HfO2 in Pca21, N on O's site, charge +2, spin 1/2, on the O site with 3 Hf at a mean 2.10 Å, about C1 symmetry, nucleus: Hf with 7 O at 2.08 to 2.28 Å, 3.08 Å from the atom with the most spin / HSE06 (remark: the electron may be partly the host's own; the isotropic part lacks core polarization) / hafnium-177 hyperfine interaction tensor eigenvalue closest to zero 19.1 MHz / intermediate-magnitude principal value of the ¹⁷⁷Hf hyperfine tensor 19.2 MHz / largest-magnitude principal value of the ¹⁷⁷Hf hyperfine tensor 26.4 MHz